Calculated properties

When a surface Ta atom (bonded to H and 5 N; 0.6 Å below the adsorbate-free surface's top heavy atom; one of 4 alike) beside reacted SiH4 (split into SiH2 (on N and Ta) and 2 × H (on Ta)) on clean cubic TaN(100) in a distorted geometry (coverage 0.65 per nm²) is calculated with PBEsol ΔSCF on r2SCAN+rVV10 geometries (remark: its lab check passed, but had no case like this; the thin slab distorts; the surface is metastable, as it has a lower form; the slab is probably too thin, so it may be 0.4 eV off; other products may be lower), the core-level Ta 4f7/2 binding-energy shift (relative to the substrate's own line) is -0.39 eV.